Computed values

Calculations on Ag diffusion along the Σ11 symmetric tilt grain boundary of fcc Cu with boundary plane (113) and tilt axis [11̄0] with r2SCAN (remark: this method missed its lab check) yield a segregation energy from the energetically most favorable site in bulk copper (negative if exothermic) of -0.25 eV. Calculations on (Sr, Nb) co-doped monoclinic Hf₀.₅Zr₀.₅O₂ (P21/c) with 6.25% Sr and 12.5% Nb on the cation sites (fully relaxed, single Hf₁₃Zr₁₃Nb₄Sr₂O₆₄ SQS) with HSE06 (remark: not checked against measurements) yield a tr(ε∞)/3 of 4.49.